YxPr1−xVO3 (x = 0.75) (Pnma), disordered solid solution by r2SCAN+U → mean sizes of spin moments in atomic spheres without 4f moments (V) 1.52 μB